DFT results

Crystal, Symmetry, Theory, ΔHf [eV per atom]
Cu3ZnAsO8, R-3m, r2SCAN, -0.74
cesium copper palladium fluoride (CsCuPdF6), Imma, r2SCAN, -2.01